DFT results

Q: What does DFT (r2SCAN) give for the (11-20) facet of ordered Sn0.8Ge0.2Te (R-3m) (4.4 Å film)?
A: The ionisation energy is 4.51 eV.

Task: estimate the DFT (r2SCAN) result for the (010) facet of HgSbTeI (Cm) (8.5 Å film).
Answer: ionisation energy 5.24 eV

Task: estimate the hybrid DFT (HSE06) result for the (110) surface of Ba2Hf3O8 (C2/m) (5.7 Å film).
Answer: ionisation energy 5.84 eV

Q: What does DFT-PBEsol give for Se substituting for O (site 2 of 2) in a sheet of Co2TeO3Cl2 (1 in 12)?
A: The ionisation energy is 5.99 eV.